First-principles data

- orthorhombic SrLa₂Mg₃Pd₆Hg₃ [F222]: DFT-HSE06 (remark: doubtful: it includes the strain energy of another functional's geometry) enthalpy of mixing ΔH_mix from the I4̄m2 end members SrMgPd₂Hg and LaMgPd₂Hg 6.469 meV per atom